DFT results

A free-standing 0.73 nm diameter [111] nanowire of Pt (Fm-3m) (19 atoms per period) was studied in r2SCAN on rescaled PBEsol geometries (remark: this method missed its lab check on elements' work functions), where its work function equals 5.06 eV.
Within ωB97M-V/SMD//B3LYP-D4, Ta–N bond cleavage in TaO(OH)<sub>2</sub>-NHTaO(OH)<sub>2</sub> (a cluster model of an oxidized tantalum nitride surface) by HF<sub>2</sub>⁻ in aqueous solution (3 additional explicit water molecules, 1 M etchant, pathway in which the metal first binds the incoming group) (remark: this method missed its lab check; includes the metal's uptake of water; the metal may hold too few waters; forms with a further bridge, which can be much lower, were left out) is found to have a Gibbs energy of the reactant complex relative to the separated reactants (25 °C) of -103.0 kJ/mol, a Gibbs energy of the first transition state relative to the separated reactants (Ta-F forms and H transfer, 25 °C) of -71.9 kJ/mol, a Gibbs energy of the intermediate relative to the separated reactants (with the bond whole and a new group other than water on the metal, 25 °C) of -155.4 kJ/mol, a Gibbs energy of the second transition state relative to the separated reactants (Ta-N breaks and H transfer, 25 °C) of -102.0 kJ/mol and a Gibbs energy of the product complex relative to the separated reactants (25 °C) of -206.7 kJ/mol.
gas-phase dissociative attachment (e + SnO(OH)<sub>2</sub> → OH + SnO(OH)⁻) was studied in PBE0-D3(BJ)//ωB97X-D3(BJ) (remark: not checked against measurements), where its thermochemical threshold energy at 0 K equals 0.15 eV.
Within transition-state theory on HSE06-D3(BJ)//r2SCAN+rVV10, the reaction H* + H* → H2(g) (recombinative desorption) with one atom from each of two neighbouring top atoms that aren't dimerised (SiH-H and SiH-H) on Si(001)-(2×1)-H surface (surface cell area 2.36 nm²) (remark: r2SCAN+rVV10 missed its lab check on barriers; a lower path may exist) is found to have a log10 of the rate constant of crossing the barrier in s⁻¹ (400 °C) of -6.0, a log10 of the rate constant of crossing the barrier in s⁻¹ (600 °C) of -1.5, a log10 of the rate constant of crossing the barrier in s⁻¹ (800 °C) of 1.3 and a log10 of the rate constant of crossing the barrier in s⁻¹ (1000 °C) of 3.2.
Within HSE06, P on N's site next to interstitial H in wurtzite GaN (P63mc) (charge 0, spin 1/2, about Cs symmetry, nucleus: Ga with 3 N at 1.92 to 1.94 Å, 1 H at 2.09 Å and 1 P at 2.24 Å, 2.09 Å from the atom with the most spin) (remark: this charge is never the stable one; the isotropic part lacks core polarization) is found to have a principal ⁶⁹Ga hyperfine value (smallest in size) of 133 MHz, a principal ⁶⁹Ga hyperfine value (middle in size) of 137 MHz and a principal ⁶⁹Ga hyperfine value (largest in size) of 171 MHz.
Within PBEsol at r2SCAN's lattice, a magnesium–phosphorus defect pair (MgSi–PSi) in α-quartz SiO<sub>2</sub> (q = -1, point group C1) is found to have a bond length P-O (the shortest at the defect) of 1.479 Å.
Within optB88-vdW//rev-vdW-DF2, the reaction CH3C(C)N* → CH2C(C)N* + H* on Al-terminated Al3Ta(110) (remark: not checked against measurements) is found to have a reaction energy (each species adsorbed separately) of 0.85 eV.
Within ωB97M-V//ωB97X-D3(BJ), Se(SH)⁺ formation from gas-phase SeCl(SH) (e⁻ + SeCl(SH) → Se(SH)⁺ + Cl + 2e⁻) (remark: not checked against measurements; a ground state's spin is unsure) is found to have a thermochemical threshold energy at 0 K of 11.47 eV.
Within PBE0-D3(BJ)//ωB97X-D3(BJ), the gas-phase silylation Ru(EtCp)2 + SiH4 → Ru(EtCp)(SiH3) + EtCpH (EtCpH: 1-ethylcyclopentadiene) (remark: not checked against measurements) is found to have a transition-state enthalpy at 298 K (relative to the separated reactants, singlet path, step 2 of 2) of 135.0 kJ/mol.
Within optB88-vdW//rev-vdW-DF2, the reaction Ru(tmm)* + O* → Ru* + CH2C(CH2)CH2O* on Ru(10-11) (tmm: trimethylenemethane) (remark: the same calculation in rev-vdW-DF2 missed its lab check; the saddle is only one stage's, and another may be higher; DFT didn't follow the whole path) is found to have an activation barrier from the separately adsorbed reactants of 2.05 eV.
Within HSE06, zinc substituting for silicon (ZnSi) in zinc-blende Si<sub>0.5</sub>Ge<sub>0.5</sub> (F-43m) (ordered phase of the alloy, minimum-energy defect configuration at each q) (remark: not checked against measurements) is found to have a transition level above the valence band top at a hydrostatic volume change of -1.5% (-1/-2) of 0.401 eV, a transition level above the valence band top at a hydrostatic volume change of +1.5% (-1/-2) of 0.400 eV, a transition level above the valence band top at -2% biaxial strain in the (001) plane in the most favourable orientation (-1/-2) of 0.374 eV, a transition level above the valence band top at +2% biaxial strain in the (001) plane in the most favourable orientation (-1/-2) of 0.292 eV, a transition level above the valence band top at -1% strain under uniaxial stress along [110] in the most favourable orientation (-1/-2) of 0.376 eV and a transition level above the valence band top at +1% strain under uniaxial stress along [110] in the most favourable orientation (-1/-2) of 0.383 eV.
CHNH<sub>2</sub>(ads) on CoAl(110) with Al/Co termination was studied in rev-vdW-DF2 (remark: this method missed its lab check; some starts fell apart, so it may be short-lived), where its formation energy (against CH4(g), NH3(g) and H2(g)) equals 0.87 eV.
perovskite SrTiO3 with 1 Sc for Ti and 1 Ta for Ti in 4 formula units (lowest arrangement found, stress-free, space group P1, pseudocubic axes a ≤ b ≤ c) was studied in LDA (remark: the same calculation in r2SCAN+rVV10 missed its lab check; functionals disagree on how polar it is; the cell is polar, so this may be a frozen ferroelectric's response; omits the quantum motion that keeps real SrTiO3 non-polar), where its soft-mode frequency along a equals 73 cm-1, its soft-mode frequency along b equals 33 cm-1, its soft-mode frequency along c equals 117 cm-1, its soft-mode share of the ionic permittivity along a equals 0.75, its soft-mode share of the ionic permittivity along b equals 0.21 and its soft-mode share of the ionic permittivity along c equals 0.35.
A free-standing 0.46 nm diameter [10-10] nanowire of C1 W1 (P-6m2) (modeled as a periodic W<sub>4</sub>C<sub>4</sub> cell of 8 atoms) was studied in RPBE on rescaled r2SCAN geometries (remark: not checked against measurements; partly reconstructed from the ideal cut), where its excess energy over the bulk crystal (0 K) equals 1.889 eV/atom and its excess energy per nominal surface area (0 K) equals 3.28 J/m².
a bilayer of WSSe (S-W-Se from the bottom) on MoSSe (Se-Mo-S from the bottom) in AbA CaC stacking (bottom-up stacking notation, uppercase anions, strained into a commensurate 1×1 cell) was studied in optB86b-vdW (remark: not checked against measurements; sensitive to the choice of valence shells), where its energy relative to AbA BcB stacking equals -1.18 meV per unit cell and its interlayer spacing between the facing atomic planes equals 3.009 Å.
Within scalar-relativistic r2SCAN, the Co–Sr pair (neutral atoms, isolated) (lowest electronic state found, classical scattering, repulsive part of the potential, vs. center-of-mass energy) (remark: not checked against measurements) is found to have a momentum-transfer cross section (at 100 eV) of 3.62 Å², a momentum-transfer cross section (at 300 eV) of 2.34 Å², a momentum-transfer cross section (at 1000 eV) of 1.34 Å² and a momentum-transfer cross section (at 3000 eV) of 0.690 Å².
Magnesium substituting for beryllium (MgBe) in alpha-BeO (defects of charge -2, no scattering by free electrons or holes, mean over crystal directions) was studied in r2SCAN + T-matrix and Boltzmann transport (remark: this method missed its lab check on dopants that give free carriers; the defect's scattering is probably a little low), where its threshold defect concentration (lowering the lattice thermal conductivity at 300 K by 10%) equals 2.5e+18 cm⁻³ and its threshold defect concentration (lowering the lattice thermal conductivity at 300 K by 50%) equals 2.8e+19 cm⁻³.
Within r2SCAN, an O atom (of a hydroxyl; neighbours Ga at 1.88 Å (which has 4 O), Ga at 1.96 Å (6 O); H at 1.002 Å; 1.0 Å from the defect) at interstitial H (charge -1; as a hydroxyl; nearest metals Ga at 2.4 Å, Ga at 2.4 Å, Ga at 2.6 Å, In at 2.9 Å and In at 3.1 Å) in amorphous InGaO_x (In/Ga = 1/1) (remark: not checked against measurements; a learned potential made the glass; it may ionize in a larger cell; metals trap two of the electrons, and in HSE06 such forms are almost never as stable as charge +1; includes a lasting rearrangement of the glass; without the cell's charged background, about 0.2 eV higher per unit of positive charge; with the core hole its sign may differ) is found to have an initial-state O 1s binding-energy shift (relative to its element's mean in the defect-free film) of 0.33 eV and an initial-state O 1s binding-energy shift (relative to the same atom without the defect) of 0.65 eV.
initially bare β-Si3N4(10-10), after adsorbing 1.5 Cl per nm² (1.32 nm² cell) was studied in RPBE//r2SCAN+rVV10 (remark: a rebuilt layer, which a real surface needn't reach), where its shift of the vacuum level from the unmodified surface (against the potential deep in the slab) equals -0.20 eV.
Within ωB97M-V/C-PCM//B3LYP-D4, Si–N bond cleavage by F⁻ in the silicon nitride cluster model Si(NHSiH<sub>3</sub>)(OH)<sub>2</sub>-NHSiH<sub>3</sub> in aqueous solution (3 extra explicit H2O, [etchant] = 1 M, associative pathway) (remark: this method missed its lab check; ωB97M-V's Si-N barriers are far below those from measured etch rates) is found to have a Gibbs energy barrier at 25 °C (largest rise from the reactants or any minimum reached first) of 67.5 kJ/mol and a log10 of the Eyring rate per bond in s⁻¹ (25 °C, 1 mol/L of etchant) of 1.0.
An O atom (bonded to 2 In, 1 Ga and 1 Zn at 1.91 to 2.24 Å) (the lower in coupling of 2 such) in amorphous oxide with a metal composition of In:Ga:Zn = 3:1:1 (quenched, defect-free, sample ID 1) was studied in r2SCAN (remark: such values missed their lab check; a learned potential made the glass; the sign means little, as η is near 1), where its quadrupole coupling C_Q of ¹⁷O equals -1.92 MHz and its field-gradient asymmetry η equals 0.91.
Within r2SCAN, an O atom (bonded to 1 In and 3 Zn; 3.46 Å from the defect) at an O vacancy (charge 0; the missing O was bonded to 2 In and 2 Zn; nearest metals In at 1.4 Å, Zn at 2.2 Å, Zn at 2.6 Å, Zn at 2.6 Å and In at 2.7 Å) in amorphous oxide with a metal composition of In:Ga:Zn = 5:1:6 (remark: not checked against measurements; a learned potential made the glass; with the core hole its sign may differ) is found to have an initial-state O 1s binding-energy shift (relative to its element's mean in the defect-free film) of 0.28 eV and an initial-state O 1s binding-energy shift (relative to the same atom without the defect) of -0.01 eV.
Within LDA on r2SCAN geometries, the extrinsic stacking fault on (111) in Al1 Sb1 (F-43m) (remark: not checked against measurements) is found to have a fault energy of 20.1 mJ/m².
Within r2SCAN+rVV10, Ca and Ti co-doped wurtzite AlN (8.33% and 8.33% of cation sites, respectively) (0 GPa, Al<sub>40</sub>Ca<sub>4</sub>Ti<sub>4</sub>N<sub>48</sub> quasirandom supercell, single configuration) (remark: this method missed its lab check) is found to have an electromechanical coupling kt² of 8.6 %.